First-principles data

[HSE] rhombohedral AlGeTe (R-3m, no. 166): computed band gap = 1.25 eV
[HSE] Rb2Hg3Sn2F12 (C2/m): computed band gap = 3.39 eV
[GGA-PBEsol] Sr2RuRh4B4 (Fmmm): computed band gap = 0.00 eV
[r²SCAN+rVV10] monoclinic Cs2Ag3I7 (Pm, no. 6): computed band gap = 1.42 eV